## Ga<sub>4</sub>Sc<sub>12</sub>CN<sub>15</sub> in No. 160
r2SCAN meta-GGA results
calculated largest energy gap near the Fermi level: 0.278 eV
calculated HOMO-LUMO energy gap ΔE<sub>HL</sub>: 0.000 eV

## Na<sub>2</sub>Te in No. 62
vdW-DF-cx results
remark: doubtful: it includes the strain energy of another functional's geometry
formation energy from the elements: -0.97 eV/atom
experiment: Na2Te (II): formation enthalpy = -1.21 eV/atom